compound & system & theory & remark & log₁₀ of the net reaction rate per surface site (s⁻¹) at 150 °C, side reactions ignored & log₁₀ of the net reaction rate per surface site (s⁻¹) at 250 °C, side reactions ignored & log₁₀ of the net reaction rate per surface site (s⁻¹) at 350 °C, side reactions ignored \\
\hline
hydroxylated monoclinic HfO2(-111), with 2.3 terminal OH and 2.3 bridging OH per nm² & reaction [C6H6N]* + HfCl4 → Cl* + [C6H6N]HfCl3 at a full inhibitor layer of aniline (bound by aniline + OH* → C6H6N* + H2O; 4.6 per nm²), 1.31 nm² cell, gas at 10 Pa & transition-state theory on r2SCAN+rVV10 & not checked against measurements; a higher saddle may lie on the way; an unconfirmed saddle; with estimated vibrations & -30.4 & -24.9 & -21.1 \\